Calculated properties

At the SOGGA level, an yttrium-for-palladium substitution (YPd) (next to 5 Pd and 5 Ti) in Ti3Pd5 intermetallic in P4/mmm, #123 (substituted fraction x = 1/20) shows a density of states N(E) averaged over approximately EF ± 0.4 eV of 0.839 states/eV per atom.
According to PBEsol, a neutral vacancy on the calcium sublattice (VCa) in Ca2LuSbO6 in R-3, #148 (simulation box of 40 atoms) has a total spin moment ms of the cell of 2 μ_B and a largest atomic spin magnetic moment of 0.206 μ_B.